[r2SCAN] hexagonal Sc₂Se (scandium selenide) (No. 194): perceptual lightness L* = 66, CIELAB a* = 3, CIELAB b* = 10, C* value in CIELAB color space = 10
[r2SCAN] tetragonal Sc₂Mg₂CuAu₂Zn (No. 115): unscreened Drude ħω_p = 5.31 eV, minimum unscreened plasma energy over polarizations = 5.22 eV, energy of the lowest plasmon mode = 12.61 eV, Q_LSP (−ε′/ε″) at 633 nm = 0.87, αs (opaque sample) = 34 %, visible light transmission (VLT) through a 10 nm film = 48 %
[r2SCAN] tetragonal CaCu₆As₄ (calcium copper arsenide) (No. 139): unscreened Drude ħω_p = 4.40 eV, minimum unscreened plasma energy over polarizations = 4.01 eV, energy of the lowest plasmon mode = 15.61 eV, Q_LSP (−ε′/ε″) at 633 nm = 0.03, αs (opaque sample) = 49 %, visible light transmission (VLT) through a 10 nm film = 44 %
[HSE06] monoclinic LaMoON₂ (No. 14): computed bandgap = 0.0 eV
[r2SCAN shifted to the HSE06 gap] Na2Cu2PaSe4 (C2/m): refractive index in the long-wavelength limit = 2.51, high-frequency dielectric constant = 6.29, refractive index n (λ = 589 nm) = 2.72, long-wavelength birefringence = 0.200, Δn(589 nm) = 0.232, E_onset (direct absorption, α = 1/μm) = 1.65 eV
[r2SCAN] tetragonal Yb₂AlSi₂ (ytterbium aluminum silicide) (No. 127): density of electronic states at εF = 0.92 per eV per atom
[r2SCAN] monoclinic intermetallic V₂W₃Mo₂ (No. 12): formation enthalpy = -0.1 eV per atom
[r2SCAN] tetragonal intermetallic Cu₅Zn₃ (No. 123): real dielectric function ε1(633 nm) = -17, Im(ε) at 633 nm = 1.7
[r2SCAN+rVV10] monoclinic Ba₂MgIn₂Sb₄ (barium magnesium indium antimonide) (No. 12): mean Bader charge on barium atoms = 1.29 e, mean Bader charge on magnesium atoms = 1.51 e, mean Bader charge on indium atoms = 0.26 e, mean Bader charge on antimony atoms = -1.15 e
[r2SCAN] Mg3Au2Sn (P4/mmm): reflectivity at 450 nm = 81 %, reflectivity at 550 nm = 81 %, reflectivity at 633 nm = 86 %, reflectivity at 650 nm = 87 %
[r2SCAN+U] Fe2(HPO3)3 (P63/m): O 2p orbital occupancy per atom = 5.1, barycentre of the filled part of the O 2p band referenced to the valence band edge Ev = -2.59 eV
[r2SCAN] BaHfCuAs3 (Cmcm): DOS-weighted average of E − EF over occupied As 4s states = -10.78 eV, As 4p orbital occupancy per atom = 4.1, DOS-weighted average of E − EF over occupied As 4p states = -2.80 eV